crystal; space group; functional; mean density of states in a window of roughly ±0.2 eV centred on E_F [states/eV per atom]
BaScIn2O6; R-3, No. 148; SCAN; 1.037